We ran PBEsol+D3 on InAl3P4 (P-4m2) and found that its mh* (harmonic average over directions) is 0.307 m₀.
When cubic CrMg6 (Fm-3m, #225) is calculated with revTPSS (remark: not the ground state), the N(E) within ~0.2 eV of EF is 0.481 states/eV per atom and the largest single-site spin moment (m_max) is 3.647 μ_B.
When orthorhombic Sc2Zn5Pb (Amm2, #38) is calculated with WC (remark: doubtful: the average over energy may be far from the value at the Fermi level itself, and can even change the other way), the N(E) within ~0.2 eV of EF is 0.445 states/eV per atom.
We ran PET-MAD-S 1.6+D3(BJ) (machine-learned potential) on monoclinic In3PAsSb (Pm, #6) (uniaxially strained by -2.4% along [100]) and found that its energy difference ΔE with respect to the unstrained lattice is 3.411 meV atom⁻¹ and its uniaxial stress σ (positive in tension) is -1.557 GPa.
When cubic RbNaMnH6 (F-43m, #216) is calculated with TASK, the total magnetic moment per atom is 0.33 μB per atom.
When antiperovskite tetracobalt nitride (biaxially strained by +2.25% in the (001) plane) is calculated with PBEsol+DMFT, the highest long-lived on-site d-electron moment in the paramagnetic (PM) phase is 1.769 μ_B and the instantaneous d-shell moment (maximum over sites) is 1.934 μ_B.
When monoclinic Ta2MoWSi2C6 (Cm, #8) (biaxially strained by +1.2% in the (001) plane) is calculated with vdW-DF3-opt2, the N(E) within ~0.4 eV of EF is 0.428 states/eV per atom.
We ran PET-OMAD-S (machine-learned potential) on monoclinic MgWSe4 (P2/c, #13) and found that its mean atomic volume is 23.1 Å3/atom.
When Cr4ZrSe8 (P-3m1) is calculated with SevenNet-l3i5 (machine-learned potential), the mean atomic volume is 21.2 Å3/atom.
When tetragonal K2MgCl2I2 (I4/mmm, #139) is calculated with QSGW, the theoretical min. direct gap is 6.909 eV and the median optical transition energy is 11.36 eV.
We ran PBEsol on Ba2GaNbO6 (P4/mmm) (-1.6% uniaxial strain along [100]) and found that its energy difference ΔE with respect to the unstrained lattice is 2.790 meV atom⁻¹ and its uniaxial stress σ (positive in tension) is -4.393 GPa.
When orthorhombic Nb15Mn (Cmmm, #65) is calculated with PBEsol, the mean atomic volume is 17.0 Å3/atom.